DFT-r2SCAN gives La4Hg3Ga (space group R-3m) a density of 8.770 g/cm³, a mean distance to the nearest neighbour of 3.292 Å, a lattice constant a of 5.473 Å, a lattice constant c of 26.87 Å and a mean distance from the Hg site to its 8 nearest neighbours of 3.377 Å.